crystal; space group; system; functional; net p spin on the atom (in its PAW sphere) [electrons]
monoclinic HfO2; No. 14; nitrogen-aluminum pair (N_O–Al_Hf), charge +3, spin 1/2, on the O site with 3 Hf at a mean 2.08 Å, about C1 symmetry, nucleus: O with 1 N at 1.30 Å and 2 Hf at 2.16 to 2.38 Å, 1.3 Å from the atom with the most spin; HSE06; 0.185
quartz (SiO2); No. 154; selenium on the oxygen site, charge +1, spin 1/2, about C1 symmetry, nucleus: O with 2 Si at 1.62 to 1.63 Å, 3.25 Å from the atom with the most spin; HSE06; 0.012